rev-vdW-DF2 predicts that CH$_3$C(CH$_3$)NCH* on NiSi(010) (Ni/Si termination, cell with b < a < c) has a net adsorbate charge (Bader partitioning of the electron density) of -1.71 e, a work function change upon adsorption at one adsorbate per 1.16 nm² of -0.62 eV and an ω$_{max}$ of the adsorbate (harmonic) of 3017 1/cm.

r²SCAN+rVV10 gives Si$_2$H$_6$ adsorbed on an amorphous HfO$_2$ surface carrying 6.7 F per nm² (adsorbed as the whole molecule, 0.84 per square nanometre) (remark: one small patch, and a learned potential made the glass; the surface is metastable, as it has a lower form; some Bader basins are ill defined) a Bader net charge on the adsorbed molecule or its fragments of 0.09 e.